DFT results

rev-vdW-DF2 run on HCO_ads on ruthenium (0001) (remark: some starts fell apart, so it may be short-lived) finished: net Bader charge on the adsorbate = -0.59 e, work function change on adsorption (one adsorbate per 1.02 nm²) = -0.16 eV, highest harmonic wavenumber of the adsorbate = 2925 cm-1
rev-vdW-DF2 run on H2(ads) on Rh(211) precovered with cyclopentadienyl (Cp) groups at 2.2 per nm², periodic surface cell of 1.78 square nanometres (remark: the layer rearranges into a higher form than its reference, and a lower one may exist; it may split as it lands) finished: net Bader charge on the adsorbate = -0.04 e, work function change on adsorption = 0.00 eV, highest harmonic wavenumber of the adsorbate = 2350 cm-1
r2SCAN+rVV10 run on Ta(110) with adsorbed SiCl4 and no other surface species or termination layer, intact molecule, surface coverage 0.81 nm^-2 (remark: at best metastable, as a reacted form is lower in r2SCAN+rVV10) finished: net Bader charge on the adsorbate = -0.19 e, work function change on adsorption = -0.95 eV
r2SCAN+rVV10 run on HBr adsorbed on bare anatase TiO2(101), coverage 0.86 per nm², intact (remark: at best metastable, as a reacted form is lower in r2SCAN+rVV10) finished: net Bader charge on the adsorbate = 0.05 e, vacuum level shift on adsorption = -0.35 eV
rev-vdW-DF2 run on CH2 bound to the (001) face of β-Mo2N terminated by both molybdenum and nitrogen finished: net Bader charge on the adsorbate = -0.83 e, work function change on adsorption (one adsorbate per 1.08 nm²) = -0.09 eV, highest harmonic wavenumber of the adsorbate = 2825 cm-1
r2SCAN+rVV10 run on AlMe2Cl adsorbed on a free monolayer of MoS2, intact molecule, surface coverage 0.72 nm^-2 finished: net Bader charge on the adsorbate = 0.02 e, vacuum level shift on adsorption = 0.34 eV
r2SCAN+rVV10 run on MoOCl4 on an initially clean (111) surface of Cu2O, intact molecule, surface coverage 0.81 nm^-2 (remark: partly dissociated, with a bond stretched by over 18%; the gap nearly closes, so it's sensitive to the cell and method; distant slab atoms move, so it may depend on the cell's size; the surface is metastable, as it has a lower form; at best metastable, as a reacted form is lower in r2SCAN+rVV10) finished: net Bader charge on the adsorbate = -0.81 e, vacuum level shift on adsorption = 0.86 eV, magnitude of the adsorbate's Hirshfeld spin moment = 0.90 μB
r2SCAN+rVV10 run on H2Se on the 2×1 reconstructed Si(100) surface terminated by one Cl per dimer atom, intact molecule, surface coverage 0.85 nm^-2 finished: net Bader charge on the adsorbate = 0.02 e, vacuum level shift on adsorption = 0.11 eV
r2SCAN+rVV10 run on CH4 on hydroxyl-covered β-Ga2O3(010), terminal OH density 5.8 nm⁻², bridging OH density 5.8 nm⁻², intact molecule, surface coverage 0.73 nm^-2 finished: net Bader charge on the adsorbate = 0.00 e, vacuum level shift on adsorption = -0.03 eV
rev-vdW-DF2 run on HCl adsorbed on Si-terminated CoSi2(111) precovered with 8.1 Cl per nm², periodic surface cell of 1.12 square nanometres (remark: the surface itself rearranges) finished: net Bader charge on the adsorbate = -0.01 e, work function change on adsorption = 0.36 eV, highest harmonic wavenumber of the adsorbate = 2804 cm-1
r2SCAN+rVV10 run on HCl adsorbed on amorphous SiO2 with 4.1 OH per nm², coverage 0.69 per nm², intact (remark: one small patch, and a learned potential made the glass; the surface is metastable, as it has a lower form) finished: net Bader charge on the adsorbate = -0.03 e, vacuum level shift on adsorption = 0.24 eV
r2SCAN+rVV10 run on SiH2Cl2 adsorbate on a substrate-free WS2 monolayer, intact molecule, surface coverage 0.72 nm^-2 finished: net Bader charge on the adsorbate = 0.00 e, vacuum level shift on adsorption = -0.10 eV